Computed values

r2SCAN meta-GGA gives Np₃CdK₄O₁₂ in No. 229 a ΔE_f of -2.69 eV/atom.
r²SCAN+rVV10 gives BiCoYLa₂ in No. 123 a ΔE_f of -0.51 eV/atom.
r2SCAN meta-GGA gives Co₂TaMg in No. 225 a ΔE_f of -0.09 eV/atom.
r2SCAN meta-GGA predicts that Ir₅RuMg₂B₂ in No. 127 has a ΔE_f of -0.37 eV/atom.
r²SCAN+rVV10 gives PbIBr in No. 156 a ΔE_f of -0.87 eV/atom.
r2SCAN meta-GGA predicts that NpK₂RbO₅ in No. 71 has a ΔE_f of -2.42 eV/atom.
r2SCAN meta-GGA gives Mo₄Pr₂O₁₅ in No. 2 a ΔE_f of -2.57 eV/atom.
r2SCAN meta-GGA predicts that GaNiSi in No. 129 has a ΔE_f of -0.38 eV/atom.
r²SCAN+U predicts that Cs3SrPu2Br9 in P-3m1 has a ΔE_f of -2.06 eV/atom.
r2SCAN meta-GGA gives Ga₂Mg₅Ba in No. 71 a ΔE_f of -0.26 eV/atom.
r2SCAN meta-GGA predicts that Na4(O2)F6 in P-1 has a ΔE_f of -1.92 eV/atom.
r2SCAN meta-GGA predicts that In₂YbP₂ in No. 166 has a ΔE_f of -0.78 eV/atom.
r²SCAN+rVV10 gives C₂H₄ClF₆OSb in No. 14 a ΔE_f of -1.40 eV/atom.
r2SCAN meta-GGA gives Mn₃Ti₂Sb₂ in No. 160 a ΔE_f of -0.26 eV/atom.
r2SCAN meta-GGA gives AlTiY₂N in No. 123 a ΔE_f of -1.00 eV/atom.
r2SCAN meta-GGA gives Ba₂Pd₄Ge₃Bi in No. 115 a ΔE_f of -0.66 eV/atom.